Calculated properties

Q: What does DFT-r2SCAN give for hcp Sr (P6_3/mmc, hexagonal)?
A: The DOS within ~0.2 eV of E_F is 1.378 states/eV per atom, the average electron speed at the Fermi level is 3.143 10⁵ m/s, the Hill-averaged shear modulus G_H is 6.76 GPa, the isotropic Young's modulus in the Voigt–Reuss–Hill (VRH) scheme is 17.07 GPa, the elastic tensor component C11 is 21.32 GPa and the elastic tensor component C12 is 9.78 GPa.
When Sr (Fm-3m) is measured, the shear modulus is 6.08 GPa and the Young's modulus is 15.69 GPa (polycrystal, 298 K).

Q: What does rVV10 give for Li2MoBr6 (R-3, rhombohedral)?
A: The DOS within ~0.2 eV of E_F is 0.582 states/eV per atom, the spin polarization P close to the Fermi level is 100 %, the Hill-averaged shear modulus G_H is 10.80 GPa, the isotropic Young's modulus in the Voigt–Reuss–Hill (VRH) scheme is 27.64 GPa, the elastic tensor component C11 is 44.19 GPa and the elastic tensor component C12 is 15.39 GPa.

Q: What does r²SCAN+rVV10 give for CaLaCu2As2 (P-3m1, trigonal)?
A: The DOS within ~0.2 eV of E_F is 0.310 states/eV per atom.

Q: What does r²SCAN+SOC give for Ta2W3Ge (R-3m)?
A: The DOS within ~0.2 eV of E_F is 0.158 states/eV per atom.